When Ga₇N₂P₅ in No. 160 is calculated with SevenNet-l3i5 (machine-learned potential) (remark: without LO-TO splitting), the highest optical phonon frequency at Γ is 518 cm⁻¹.